DFT results

1. AuCl (I4_1/amd, no. 141), under biaxial strain of +3% in the (001) plane: DFT-PBEsol volume 26 Å³ per atom